ordered Mg0.5Hg0.5Te in P-4m2 by HISS -> calculated energy gap 1.71 eV
SiO2 in P21/c, +1.5% biaxial strain in the (100) plane by optB86b-vdW -> calculated energy gap 5.55 eV; vs lab value: unstrained SiO2 (amorphous, fused silica): band gap 9.0 eV (298 K)
L12 FeNi3 in Pm-3m, -2% [110] uniaxial strain by HSE06 -> calculated energy gap 0.00 eV
LiRhSnZr in F-43m by WC -> calculated energy gap 1.34 eV
AlAs3Ga3P in P3m1, -1% equibiaxial strain in (0001) by PBE0 -> calculated energy gap 2.50 eV
Pb2SnSTe2 in P3m1, -1.6% biaxial strain in the (0001) plane by r2SCAN -> calculated energy gap 0.33 eV
AsBa2Li2P in P-6m2 by B1WC -> calculated energy gap 1.69 eV
GeSc2Te4 in R-3m, +1.5% biaxial strain in the (0001) plane by LDA -> calculated energy gap 0.45 eV
ZrNbSi2 in P21/m by HISS -> calculated energy gap 0.00 eV
perovskite potassium zinc trifluoride in Pm-3m, +3% equibiaxial strain in (001) by evGW0@PBEsol -> calculated energy gap 8.11 eV
D022 TiAl3 in I4/mmm by rev-vdW-DF2 -> calculated energy gap 0.00 eV; vs lab value: TiAl3 (phase not stated): band gap 0 eV (metallic, no gap)
Ag2In3Sn in Fmm2 by HSE06 -> calculated energy gap 0.00 eV
CuPd5Ti2 in I4/mmm by HSEsol -> calculated energy gap 0.00 eV
NP5Rb2 in Fmmm by DD-PBE0 -> calculated energy gap 1.73 eV
magnesium boronitride (Mg3BN3) in P6_3/mmc by HSE06 -> calculated energy gap 2.52 eV
GaScSr in P4/nmm, in the unit cell of SrScSn by HSEsol -> calculated energy gap 0.00 eV
AlInO6W in P312, +1% equibiaxial strain in (10-10) by PBEsol -> calculated energy gap 2.26 eV
AgBCu2 in R3m by vdW-DF3-opt2 -> calculated energy gap 0.00 eV
Ag3AuTe2Y4 in Imm2 by HSE06 -> calculated energy gap 0.00 eV
LaMgSn in P4/nmm by HSE06 -> calculated energy gap 0.00 eV
BaMnSi in P4/nmm by vdW-DF-cx -> calculated energy gap 0.00 eV
hcp metallic silver, -2% equibiaxial strain in (11-20) by HSE06 -> calculated energy gap 0.00 eV; vs lab value: unstrained Ag (Fm-3m): band gap 0 eV (a metal, no gap)
CuLa3Se7Sn in P6_3, -1.2% equibiaxial strain in (0001) by optB86b-vdW -> calculated energy gap 1.23 eV
InS in Pnnm by r2SCANh (remark: doubtful: the result may owe much to the strain of another method's geometry) -> calculated energy gap 2.33 eV; vs lab value: band gap 1.9 eV (orthorhombic)